DFT results

At the Boltzmann equation in r²SCAN level, GeMoO4 [I41md] (remark: without scattering by electrons or spins) shows a κL,max/κL,min (r2SCAN, 300 K) of 1.7, a κ_lat along the lowest-conductivity axis (T = 300 K, r²SCAN) of 18.44 W m-1 K-1 and a r2SCAN BTE lattice thermal conductivity at room temperature, averaged over x, y and z of 22.74 W m-1 K-1.
At the Boltzmann equation in r²SCAN level, CuSbS [Pnma] (remark: without scattering by electrons) shows a κL,max/κL,min (r2SCAN, 300 K) of 1.86, a κ_lat along the lowest-conductivity axis (T = 300 K, r²SCAN) of 3.29 W m-1 K-1 and a r2SCAN BTE lattice thermal conductivity at room temperature, averaged over x, y and z of 4.33 W m-1 K-1.